Computed values

* BaPb3O4 in #190: r2SCAN+rVV10 computed smallest direct band-gap energy Eg,dir 2.42 eV
* rhodonite (manganese metasilicate): r2SCAN+U computed smallest direct band-gap energy Eg,dir 3.29 eV